a free-standing (001) film of 2 cation layers cut from polar orthorhombic (Pca21) ZrO2, polar axis c, with 1 × (OH⁻ added on the positive face and H⁺ added on the negative face) per 27 Å² cell by r2SCAN+rVV10 (remark: not checked against measurements; it may have no barrier to the lower form; rough, as the bare film leaves this phase; only metastable) -> total-energy change per pair of compensating surface charges, relative to the bare film, with H₂O consumed (negative if favored) -0.893 eV
isolated slab with 6 metal-atom layers built from bulk ferroelectric Pca21 Hf₀.₅Zr₀.₅O₂ in the (001) orientation, polar axis c, Hf and Zr in alternate planes, at -3% biaxial strain, with 1 × (OH⁻ added on the positive face and H⁺ added on the negative face) per 25 Å² cell by HSE06 on r2SCAN+rVV10 geometries (remark: not checked against measurements; rough, as the bare film leaves this phase) -> total-energy change per pair of compensating surface charges, relative to the bare film, with H₂O consumed (negative if favored) -0.265 eV
(111)-cut slab of cubic HfO₂ (P4̄3m) with 5 cationic layers and vacuum on both sides, NH groups replacing surface oxygen one for one, 2 per 44 Å² on each face by r2SCAN+rVV10 (remark: not checked against measurements; the film left that phase as it relaxed, and what it became depends on the search; the bare film was held to its symmetry) -> formation energy per NH replacing one O of the pristine slab, using NH₃ and producing H₂O (negative if favorable) 0.886 eV